NiCo2Mo in I-4m2, #119 by PBEsol+DMFT => largest lasting moment of a d shell in the paramagnet 0.412 μB, largest instantaneous moment of a d shell 1.768 μB
InNiRhZr in F-43m, #216 by DFT (r2SCAN) => density of states within about 0.4 eV of the Fermi level 0.752 states/eV per atom
2H-TaSe2 in P63/mmc, #194 by DFT (r2SCAN) => density of states within about 0.4 eV of the Fermi level 0.629 states/eV per atom
Nb4MoTa3Hf4 in I4mm, #107 by DFT (LDA) (remark: doubtful: it includes the strain energy of another functional's geometry) => energy of formation 0.07 eV per atom